At the MACE-MPA-0 (machine-learned potential) level, monoclinic ordered LiIn0.5Al0.5SeS [C2, #5] shows a polycrystalline shear wave velocity of 2.357 km/s and a Debye temperature derived from elastic moduli of 273.1 K.

At the r2SCAN meta-GGA level, cubic antiperovskite GeOSr3 shows a formation energy per atom of -1.6 eV atom⁻¹.

At the Stillinger-Weber (force field) level, rhombohedral ordered CdS0.8Se0.2 [R3m, #160] (at 8 GPa) shows a lowest zone-center optical phonon frequency (negative if imaginary) of 51.75 cm⁻¹.

According to DFT (PBEsol), orthorhombic indium orthotantalate [Cmmm, #65] has a lowest zone-center optical phonon frequency (negative if imaginary) of 38.54 cm⁻¹.